Simulation summary

PBE gives gadolinium oxybromide (space group Pmmn, no. 59) a density of 5.03 g/cm³, an energy above competing phases of 59 meV/atom and a cohesive energy of 5.57 eV/atom. r²SCAN+U predicts that Li2NiCoO4 (space group P2/m) has a density of 4.97 g/cm³ and an energy above competing phases of 10 meV/atom. r2SCAN predicts that In1 Pt1 Sr1 (space group Pnma, no. 62) has a density of 8.98 g/cm³, an energy above competing phases of -16 meV/atom, a cohesive energy of 4.17 eV/atom and a states at Fermi level of 0.48 per eV per atom. r²SCAN+U gives B2 Cr1 Ni1 O6 (space group R-3, no. 148) a density of 4.38 g/cm³ and an energy above competing phases of 34 meV/atom.